Calculated properties

Task: estimate the r2SCAN result for Sr4Y2(Se2)(P2Se6)Se4 in P21.
Answer: mass density 4.19 g/cm3, decomposition energy (negative if stable) 63 meV per atom and E_coh 4.17 eV per atom

Q: What does r2SCAN give for PdO2 (palladium dioxide) in P-3m1?
A: The mass density is 6.49 g/cm3 and the E_coh is 3.69 eV per atom.
When PdO2 (rutile, P42/mnm) is measured, the density is 7.44 g/cm³ (powder, pycnometric).

Q: What does r²SCAN+rVV10 give for Ta2Te5 in C2/m?
A: The mass density is 8.70 g/cm3, the decomposition energy (negative if stable) is 52 meV per atom, the E_coh is 4.50 eV per atom and the DOS at EF is 0.53 per eV per atom.

Q: What does r2SCAN give for Ba2NbMoO6 in Fm-3m?
A: The mass density is 6.76 g/cm3.

Q: What does r2SCAN give for La2AlWN5 in P42/mbc?
A: The mass density is 7.74 g/cm3, the decomposition energy (negative if stable) is 127 meV per atom and the E_coh is 6.15 eV per atom.

Task: estimate the r2SCAN result for ordered BiTe0.5Se2.5 in P-1.
Answer: mass density 6.41 g/cm3, decomposition energy (negative if stable) 14 meV per atom and E_coh 2.69 eV per atom

Task: estimate the r²SCAN+rVV10 result for Mg4BAsSe4 in Cm.
Answer: mass density 4.07 g/cm3, decomposition energy (negative if stable) 278 meV per atom and E_coh 3.67 eV per atom

Q: What does r²SCAN+U give for NiFeHfO5 in P-1?
A: The mass density is 7.18 g/cm3.

Task: estimate the r2SCAN result for CaNi5N4 in P4/m.
Answer: mass density 5.47 g/cm3, decomposition energy (negative if stable) 362 meV per atom, E_coh 4.32 eV per atom and DOS at EF 0.53 per eV per atom

Task: estimate the r²SCAN+rVV10 result for Cs2Rb2HgS2 in R-3m.
Answer: mass density 4.52 g/cm3, decomposition energy (negative if stable) 64 meV per atom and E_coh 2.48 eV per atom

Q: What does r²SCAN+U+rVV10 give for CuVO3 in R3c?
A: The mass density is 5.45 g/cm3.

Task: estimate the r2SCAN result for Sc2Tc2O7 in Fd-3m.
Answer: mass density 5.44 g/cm3, decomposition energy (negative if stable) 66 meV per atom and E_coh 6.28 eV per atom

Task: estimate the r2SCAN result for B2 cesium auride.
Answer: mass density 7.02 g/cm3, decomposition energy (negative if stable) 6 meV per atom and E_coh 2.41 eV per atom
As measured, CsAu (Pm-3m) has a density of 7.065 g/cm³ (CsCl type).

Q: What does r²SCAN+rVV10 give for Rh5As2 in Cmcm?
A: The mass density is 10.48 g/cm3, the decomposition energy (negative if stable) is 78 meV per atom, the E_coh is 5.40 eV per atom and the DOS at EF is 0.61 per eV per atom.

Task: estimate the r²SCAN+U result for Mn2ThO6 in P-31m.
Answer: mass density 6.83 g/cm3 and decomposition energy (negative if stable) -23 meV per atom

Q: What does r2SCAN give for AlBN2 in P21?
A: The mass density is 2.92 g/cm3 and the decomposition energy (negative if stable) is 57 meV per atom.